MoSe3 [Imma] by MS-PBEl → density of states within about 0.4 eV of the Fermi energy 0.666 states/eV per atom
YScAlN₃ [P3m1, No. 156] by PET-OMat-S (machine-learned potential) → c44 110.3 GPa, isotropic Poisson ratio (VRH) 0.259, longitudinal sound velocity vl (polycrystalline) 8.204 km s⁻¹, aggregate shear-wave velocity VS 4.679 km s⁻¹, elastic Debye temperature θD 685.2 K